First-principles data

| Formula | System | Method | Remark | Nuclear quadrupole coupling constant C_Q of ¹⁷O [MHz] |
|---|---|---|---|---|
| InGaZnO4 (amorphous) | O atom (bonded to 3 In and 1 Zn; 2.75 Å from the defect) at an O vacancy holding two H (charge 0; as two H on metals; the missing O was bonded to 3 In and 1 Ga; nearest metals Ga at 1.7 Å, In at 2.1 Å, In at 2.3 Å, In at 2.6 Å and Zn at 3.4 Å) | HSE06 on r²SCAN geometries | such values missed their lab check; a learned potential made the glass | 3.59 |